First-principles data

Within PBEsol, lithium magnesium platinum antimonide (LiMgPtSb) (space group F-43m) is found to have a mean atomic volume of 16.8 Å³/atom.
magnesium zinc selenide (MgZn4Se5) (space group I-4m2) was studied in HSE06, where its mean atomic volume equals 23.8 Å³/atom.